Computed values

r2SCAN ΔSCF on r2SCAN+rVV10 geometries predicts that a surface Zr atom (bonded to 6 O, and to O of the adsorbate; 1.3 Å below the adsorbate-free surface's top heavy atom) beside intact adsorbed iPrOH on clean (-111)-oriented monoclinic ZrO2 surface (adsorbate coverage of 0.75 per nm²) (remark: its lab check passed, but had no case like this; its calibration, in a metal, may not carry over; less sure for a transition metal in a compound) has a binding energy Eb of the zirconium 3d5/2 level with respect to the vacuum level of the surface without adsorbates (calibrated to one measured line) of 186.77 eV.